| formula | case | functional | remark | ΔE_seg of the lowest-energy segregation site vs. the most stable bulk Rh site (negative = favourable) [eV] |
|---|---|---|---|---|
| S at the Σ3 (111)[1-10] symmetric tilt grain boundary (coherent twin) in fcc Rh | 1.33 solute atoms per nm² | PBEsol | the same calculation in r2SCAN missed its lab check | -0.10 |